PBE+D3 gives Al4AsPS3 (space group P-6m2, No. 187) (remark: doubtful: the cell and its end members may not have kept one structure) a ΔH_mix relative to Al4P2S3 (P-6m2) and Al4As2S3 (P-6m2) of 17.61 meV/atom.